{"compound": "the reactant complex of the gas-phase oxidative addition RuCl2(CO)2 + SiH2Cl2 → RuH(SiHCl2)Cl2(CO)2", "system": "singlet", "method": "ωB97X-D3(BJ)", "ΔS with respect to the free reactants at 298 K and 1 bar [J/(mol K)]": -163.1, "r(Ru–Cl) for the extra bond linking the two reactants [Å]": 2.47, "MBO of the extra Ru–Cl bond between the two reactants": 0.41, "r(Cl–Si) for the extra bond linking the two reactants [Å]": 2.98, "MBO of the extra Cl–Si bond between the two reactants": 0.16, "Σq_Hirshfeld (atoms of reactant 1) [e]": -0.11}
{"compound": "bulk solid CuI", "space_group": "F-43m", "system": "etch reaction CuI(s) + 2 PMe3(g) → CuI(PMe3)2(g)", "method": "ωB97M-V//r2SCAN+rVV10", "remark": "only r2SCAN+rVV10 has a lab check's verdict", "overall energy of reaction per atom etched [eV]": -0.54}
{"compound": "In-Ga-O in the amorphous phase (In:Ga at. ratio 1:1)", "system": "O atom (bonded to 2 In and 1 Ga; 3.80 Å from the defect) at an O vacancy (charge 0; the missing O was bonded to 2 In and 2 Ga; nearest metals In at 2.0 Å, Ga at 2.0 Å, Ga at 2.4 Å, In at 2.9 Å and In at 3.4 Å)", "method": "LAK on r2SCAN geometries", "remark": "such values missed their lab check; a learned potential made the glass", "nuclear quadrupole coupling constant C_Q of ¹⁷O [MHz]": 5.19}
{"compound": "β-gallium(III) oxide", "system": "lithium incorporated on the gallium sublattice neighboring a missing oxygen atom (Li_Ga–v_O), charge -1, spin 1/2, on the O site with 3 Ga at a mean 1.91 Å and the Ga site with 6 O at a mean 2.00 Å, about C1 symmetry, nucleus: O with 3 Ga at 1.85 to 1.91 Å, 3.45 Å from the atom with the most spin", "method": "HSE06", "remark": "this charge is never the stable one", "PAW-sphere p spin population of the atom [electrons]": 0.009}
{"compound": "β-Si3N4(0001) with NH2 and NH coverages of 6.0 and 6.0 nm⁻²", "system": "band of the antisymmetric Hf-N stretch of NH2 bonded to Hf (2 modes per cell) at the reacting site before the step N-H* + N-Hf(NH2)3* → (N)2Hf(NH2)2* + NH3 (earlier: HfCl4 binds at N-H and loses Cl as HCl, then NH3 replaces the grafted group's Cl with NH2, releasing HCl (three times)), 1.5 nm² cell", "method": "PBEsol", "remark": "such values missed their lab check in r2SCAN+rVV10; less sure, as it couples to atoms that were held", "intensity-weighted ⟨ν̃_harm⟩ [cm^-1]": 511}
{"compound": "HfO2", "space_group": "Pca21", "system": "Ti on Hf's site next to Zr on Hf's site, charge -2, spin 1, about C1 symmetry, nucleus: Zr with 7 O at 2.03 to 2.35 Å, part of the defect, 3.67 Å from the atom with the most spin", "method": "DD-PBE0 on HSE06 geometries", "remark": "hardly checked against measurements for such a metal; the electron may be partly the host's own; the isotropic part lacks core polarization", "⁹¹Zr anisotropic hyperfine coupling constant b (A∥ = a + 2b) [MHz]": -0.19}
{"compound": "gaseous HfF4(NHMe2)", "system": "name: (dimethylamine)tetrafluorohafnium", "method": "binary-encounter-Bethe (BEB) theory on G0W0 levels//ωB97X-D3(BJ)", "remark": "not checked against measurements", "total electron impact ionisation cross-section at 12 eV [Å²]": 0.0168, "total electron impact ionisation cross-section at 15 eV [Å²]": 0.410, "total electron impact ionisation cross-section at 20 eV [Å²]": 3.37, "total electron impact ionisation cross-section at 30 eV [Å²]": 8.49, "total electron impact ionisation cross-section at 50 eV [Å²]": 13.7, "total electron impact ionisation cross-section at 70 eV [Å²]": 15.6}
{"compound": "vanadium disilicide", "space_group": "P6_222", "system": "F bound to the V vacancy, F next to 3 Si", "method": "r2SCAN", "ħω_min of the three F normal modes (frozen host) [meV]": 23, "F vibrational energy ħω (middle of three modes, frozen host lattice) [meV]": 33, "ħω_max of the three F modes (fixed host) [meV]": 51}
{"compound": "one Re atom on a free-standing trigonal-prismatic (1H) MoSe2 monolayer lacking one Se atom in the upper face and the Se atom directly beneath it", "method": "HSE06+rVV10 on r2SCAN+rVV10 geometries", "remark": "not checked against measurements; leaving the opening costs more", "cross-layer diffusion barrier starting at the landing site [eV]": 1.30, "Eb for penetration through the sheet, from the most stable site [eV]": 1.29}
{"compound": "aqueous cleavage of the Si-Si bond of Si(OH)3-Si(OH)3 (a cluster model of silicon) by water", "system": "3 further explicit waters, in pure water, associative path", "method": "B3LYP-D4/C-PCM", "remark": "this method missed its lab check", "Gibbs free energy increase at 25 °C between the two points that define the ωB97M-V barrier [kJ mol⁻¹]": 117.3}
{"compound": "uncoated hexagonal La2O3 (0001)", "system": "ordered monolayer of the sulfonic acid C12H26O3S (R-SO3H → RSO3* + H*, R = dodecyl, H* on a surface anion), 2.99 molecules per nm², 2 per cell", "method": "BEEF-vdW on rev-vdW-DF2 geometries", "remark": "this kind of calculation missed its lab check; such changes were mostly too negative; includes a rearrangement of the surface", "vacuum level shift ΔE_vac on coating, excluding band bending [eV]": -0.58}
{"compound": "diamond cubic silicon", "space_group": "Fd-3m", "system": "substitutional zinc atom neighboring chromium at an interstitial site (Zn_Si–Cr_i), charge +1, spin 3/2, about C3v symmetry, nucleus: Si with 4 Si at 2.34 to 2.35 Å, 4.9 Å from the atom with the most spin, mean of 3 alike", "method": "HSE06", "remark": "may be spin-contaminated; the isotropic part lacks core polarization", "²⁹Si principal hyperfine coupling constant (smallest in magnitude) [MHz]": -5.46, "²⁹Si A-tensor principal component of second-largest magnitude [MHz]": -5.86, "²⁹Si A-tensor eigenvalue of greatest magnitude [MHz]": -5.89}
{"compound": "V_Si near the SiO2/Si(001) interface, model 3", "system": "0.5 Å into the Si from interface 1, at a site bonded to 4 Si", "method": "HSE06", "remark": "one site in one model", "net magnetic moment (spin only) in charge state 0 [μB]": 0.00, "d_min(Si–Si) across the vacancy, q = 0 [Å]": 2.65}
{"compound": "Si DB backed by three O atoms near the Si0.5Ge0.5(001)/SiO2 interface, Si0.5Ge0.5 strained to Si", "system": "3.6 Å into the amorphous SiO2 from interface 2, total charge 0, reaction: Si-H + H2O → Si-OH + H2", "method": "HISS", "remark": "one path at one site in one model; an end point may not be fully relaxed; not checked against measurements", "activation energy of the forward reaction [eV]": 1.70}
{"compound": "hydroxylated m-ZrO2(001) (7.5 bridging OH/nm²) after adsorption of 1.9 HF/nm²", "system": "1.07 nm² cell", "method": "r2SCAN+rVV10", "remark": "from a provisional projection", "average ICOHP of the H-O bonds for added H coordinated to 1 O [eV]": -9.28, "ICOBI bond index of the H–O bonds, averaged over added H with O coordination number 1": 0.78}
{"compound": "heavily manganese-doped GaN (P63mc, 2.78% of the gallium replaced, 1.2×10²¹ dopant atoms/cm³)", "system": "periodic array of neutral dopants, at the undoped r2SCAN lattice, site symmetry 3m, no spin-orbit coupling", "method": "TASK on r2SCAN geometries", "remark": "not checked against measurements", "impurity potential seen by electrons 1.21 eV from EC at a crystal momentum transfer of 0.61 Å⁻¹ (rms matrix element × V_cell) [eV Å³]": 33}
{"compound": "loss of one I atom from adsorbed Al(CH2CHCH2)I2 to the surface, forming Al(CH2CHCH2)I* and I*, on Al-terminated Ni2Al3(10-11)", "method": "harmonic transition-state theory on rev-vdW-DF2", "remark": "this method missed its lab check on barriers", "base-10 logarithm of the forward reaction rate constant in s⁻¹ at 200 °C": 8.9, "base-10 logarithm of the forward reaction rate constant in s⁻¹ at 300 °C": 9.7, "base-10 logarithm of the forward reaction rate constant in s⁻¹ at 400 °C": 10.3, "log10 of the reverse rate coefficient in s⁻¹ per surface site at 300 °C, for unit coverages of the reacting species": 6.2, "log10 γ at 300 °C, γ = reaction probability per gas-surface collision": 0.0}
{"compound": "amorphous In-Ga-Zn-O (In:Ga:Zn = 1:3:6)", "system": "O atom (bonded to 2 Ga and 1 Zn; 3.71 Å from the defect) at an O vacancy (charge +2; the missing O was bonded to 1 Ga and 3 Zn; nearest metals Zn at 2.2 Å, Ga at 2.3 Å, Zn at 2.5 Å, Zn at 2.6 Å and Ga at 3.1 Å)", "method": "HSE06 on r2SCAN geometries", "remark": "such values missed their lab check; a learned potential made the glass; includes a lasting rearrangement of the glass", "nuclear quadrupole coupling constant C_Q of ¹⁷O [MHz]": 5.74}
{"compound": "amorphous Zn2SiO4 network", "system": "reaction Zn-O + HCl → Zn-Cl + H-O of one molecule with one Zn-O bond, at one 2.04 Å bond picked for a low transition state, with the attacked Zn bonded to 5 O, and the leaving O to 1 Si and 2 Zn at angles of 104° and 125° to the bond", "method": "rev-vdW-DF2 on r2SCAN+rVV10 geometries", "remark": "the same calculation in r2SCAN+rVV10 missed its lab check on reaction energies; a learned potential made the glass; other bonds change too; the search is unsure in glasses with a metal; the molecule falls apart with no barrier; includes a settling of the glass itself", "energy of reaction from the separated gas molecule and glass, negative when energetically favored [eV]": -1.34}
{"compound": "ordered Hf0.5Zr0.5O2", "space_group": "Pc", "system": "lanthanum incorporated on the hafnium sublattice neighboring magnesium incorporated on the hafnium sublattice (La_Hf–Mg_Hf), polar orthorhombic phase, Hf and Zr in alternate (001) planes, charge 0, spin 1/2, about C1 symmetry, nucleus: Zr with 7 O at 2.05 to 2.27 Å, 2.09 Å from the atom with the most spin", "method": "HSE06", "remark": "a lower, rearranged state exists; the isotropic part is numerically unsure by about 3 MHz; the isotropic part lacks core polarization", "isotropic ⁹¹Zr HFCC [MHz]": 14.6}
{"compound": "the aqueous cleavage of the Si-N bond of Si(NH2)2(OH)-NH2 (a cluster model of silicon nitride) by H3PO4 with H3O⁺", "system": "3 further explicit waters, etchant at 1 mol/L, its parts already together, associative path", "method": "ωB97M-V/C-PCM//B3LYP-D4", "remark": "this method missed its lab check", "Gibbs free energy of the fourth intermediate (adduct) relative to the separated reactants at 25 °C [kJ mol⁻¹]": -134.2, "Gibbs free energy at 25 °C of the fifth transition structure (breaking Si–N bond) referenced to the infinitely separated reactants [kJ mol⁻¹]": -97.5, "ΔG of the product complex vs. separated reactants (25 °C) [kJ mol⁻¹]": -170.5}
{"compound": "surface step TiCl4* + SiH3* → TiCl3* + SiH3Cl* at the (131) surface of C54-phase TiSi2 with mixed Si/Ti termination (axes a < b < c)", "method": "harmonic transition-state theory on rev-vdW-DF2", "remark": "this method missed its lab check on barriers; the saddle has no imaginary mode on a rigid slab; the barrier may be too low, as DFT didn't follow the whole path", "log10 of the forward rate constant in site⁻¹ s⁻¹ at 200 °C and unit coverages": -0.9, "log10 of the forward rate constant in site⁻¹ s⁻¹ at 300 °C and unit coverages": 1.5, "log10 of the forward rate constant in site⁻¹ s⁻¹ at 400 °C and unit coverages": 3.2, "log10 of the reverse rate coefficient in s⁻¹ per surface site at 300 °C, for unit coverages of the reacting species": 1.6}
{"compound": "rearranged surface-fluorinated wz-ZnO(10-10) slab bearing F, with HF adsorbed at an areal density of 6.0 nm⁻²", "system": "reaction HF(g) → HF(surface, split or whole), 1.34 nm² cell", "method": "HSE06//r2SCAN+rVV10", "remark": "not checked against measurements; a rebuilt layer, which a real surface needn't reach", "ΔEr averaged over coverage from 0 to this value [eV]": -0.82, "average reaction energy from 4.5 per nm² to this coverage [eV]": -1.28}
{"compound": "cubic diamond (carbon)", "system": "boron at an interstitial site (B_i), net spin 0 μB at charge -1 and 1 μB at charge -2, in a metastable form at charge -1", "method": "DD-r2SCAN", "remark": "the same atoms are lower as another defect; such values missed their lab check", "relaxation energy in charge state -1, from the equilibrium geometry of charge state -2 [eV]": 0.27, "HR factor, q = -1, starting at the q = -2 geometry": 4.4, "accepting-mode phonon energy ħΩ for charge state -1, along the -1/-2 configuration coordinate [meV]": 61, "relaxation energy in charge state -2, from the equilibrium geometry of charge state -1 [eV]": 0.30, "HR factor, q = -2, starting at the q = -1 geometry": 4.3, "accepting-mode phonon energy ħΩ for charge state -2, along the -1/-2 configuration coordinate [meV]": 70}